We ran B3LYP-D4/C-PCM with 12 explicit outer waters on aqueous [La(C2O4)(OH)(H2O)5] (dodecahedral, singlet, ligand bound by 2 carboxyl O; ligand, in any protonation state: oxalate) and found that its average La–O bond distance for coordinated carboxy groups is 2.595 Å, its mean La–OH bond distance is 2.488 Å, its average La–OH₂ bond length is 2.652 Å, its total number of HBs donated to the outer solvating waters is 9 and its number of hydrogen bonds donated to the solute by outer-shell water molecules is 8.